DFT results

CuBC₄N₄ [P4̄3m, cubic], F on the C site, 1 in every 16 substituted by r2SCAN meta-GGA -> net spin moment of the cell 1 μB
Nb₅V [C2/m, monoclinic], (100)-oriented surface, 4.8 Å thick film by DFT (PBEsol) -> work function 3.76 eV
In5Cl3I2 [C2/m] by HSE03 -> calculated smallest direct gap 1.811 eV
Sc₄PdGa₃ [P4/mmm, tetragonal], neutral antisite Pd on the Sc sublattice (8-fold site), calculated in a cell of 32 atoms by r2SCAN meta-GGA -> density of states within about 0.4 eV of the Fermi level 0.561 states/eV per atom